1. MnFeB (C2/m), (001) surface: r²SCAN surface energy 2.3 J/m2
2. Ruddlesden-Popper Ba2PbO4 (I4/mmm), (110) surface: r2SCAN+rVV10 surface energy 0.9 J/m2
3. As2TeS6 (C2/m), (20-1) surface: r2SCAN+D4 surface energy 0.1 J/m2
4. chrysoberyl (beryllium aluminate), (121) face: r2SCAN+rVV10 surface energy 2.2 J/m2
5. Cd2ZnTe3 (101) surface (Cc, No. 9): r²SCAN surface energy 0.3 J/m2
6. monoclinic lanthanum tantalate (100) surface: r²SCAN surface energy 0.8 J/m2
7. TaNi5 (Cmmm), (131) surface, no spin: r²SCAN surface energy 2.4 J/m2
8. K3MnCrO8 (11-20) surface (R3m, No. 160), no spin: r²SCAN surface energy 0.3 J/m2
9. HfTaSe (001) surface (P4/nmm, No. 129): rVV10 surface energy 0.3 J/m2
10. Y4Rh7As6 (211) surface (Im-3m, No. 229): r²SCAN surface energy 1.4 J/m2
11. ScAl2CON (10-14) surface (R-3m, No. 166): r²SCAN surface energy 1.8 J/m2
12. half-Heusler ZrRuSb (100) surface: r²SCAN surface energy 1.4 J/m2